Simulation summary

## Pt$_3$Ti [#221], on the lattice of TiCo3
PBE results
avg. Fermi velocity v$_F$: 3.487 10⁵ m/s

## NbS$_7$SeW$_3$ [#6], +1.5% uniaxial strain along [010]
PBE+D3(BJ) results
cell volume per atom: 18.1 Å³/atom

## hexagonal perovskite Cl$_3$NiRb, -2.25% biaxial strain in the (0001) plane, other dimensions held
PBE results
remark: doubtful
hole effective mass m$_h$* harmonically averaged over directions: 1.557 m₀

## Bi$_2$Fe$_2$Rb [#139], spins ferromagnetic
PBE results
remark: doubtful: it includes the strain energy of another functional's geometry
ΔH$_f$: 0.13 eV per atom

## fcc Ir [Fm-3m]
SCAN results
DOS within ~0.2 eV of E$_F$: 0.813 states/eV per atom
avg. Fermi velocity v$_F$: 8.405 10⁵ m/s

## CoRuSi$_4$ [#166]
PET-OMat-S (machine-learned potential) results
remark: without LO-TO splitting
ω$_{max}$(Γ): 335 1/cm

## K3Fe2NiF9 [P4/mmm]
PBE+U results
a-axis length: 4.185 angstrom
c: 12.25 angstrom

## Al$_2$As$_3$Ga$_3$Sb$_2$ [#119], at 6 GPa
PBE results
cell volume per atom: 24.0 Å³/atom

## Ag$_7$Mg [#187]
PBEsol results
cell volume per atom: 16.8 Å³/atom

## Fe$_4$SeTe$_3$ [#99]
optB88-vdW results
remark: doubtful: it includes the strain energy of another functional's geometry
ΔH$_f$: 0.05 eV per atom

## Al4SbP3 [P-43m], +2% uniaxial strain along [001]
PBEsol results
cell volume per atom: 22.6 Å³/atom

## AlGaInP$_3$ [#156], -2% biaxial strain in the (0001) plane
r2SCAN results
cell volume per atom: 21.5 Å³/atom